Computed values

Compound & System & Functional & Remark & Bader charge transfer per unit area, Cl (positive when the Cl donates electrons) [e/nm²] \\
\hline
CsCl-type RhAl(110)/8 Cl atoms per nm²/CsCl-type RhAl(110) junction & layers listed bottom to top, close-packed directions aligned & r²SCAN & an idealized interface & -5.8 \\
bcc molybdenum (110) junction containing 12.5 chlorine atoms per square nanometre at the interface & layers listed bottom to top, close-packed directions aligned & r²SCAN & an idealized interface & -7.8 \\
C54-TiSi2(001)/C54-TiSi2(001) interface containing Cl at an areal density of 6.8 × 10¹⁴ atoms/cm² & layers listed bottom to top, close-packed rows aligned, a < b < c setting & r²SCAN & an idealized interface; a lower structure may exist & -4.7 \\
Cl-decorated interface (3.3 Cl/nm²) between two Si-terminated fluorite CoSi2(111) crystals & stack order bottom → top, close-packed atomic rows parallel, both electrodes aligned & r²SCAN & an idealized interface; a lower structure may exist & -1.9 \\